Calculated properties

Task: estimate the r²SCAN result for Co5Ir3 (space group C2/c).
Answer: largest site-resolved magnetic moment 2.01 μB, saturation magnetic polarisation J$_{s}$ 1.29 T, magnitude of the spin polarisation P at the Fermi energy 24 % and lowest energy among non-FM spin configurations, referenced to FM 86 meV per magnetic atom

Q: What does r²SCAN give for IrHoSr2O6 (space group C2/m) (remark: 4f moments left out)?
A: The largest site-resolved magnetic moment is 0.87 μB, the saturation magnetic polarisation J$_{s}$ is 0.17 T, the magnitude of the spin polarisation P at the Fermi energy is 100 % and the lowest energy among non-FM spin configurations, referenced to FM is 29 meV per magnetic atom.